DFT results

1. (11-20)-oriented KCdBiCl6 surface (space group P312, #149), film thickness 10.4 Å: r2SCAN surface formation energy 0.23 J m-2
2. (1 1 0)-oriented NiAu4 surface (space group I4/m, #87), film thickness 4.5 Å: r2SCAN surface formation energy 1.17 J m-2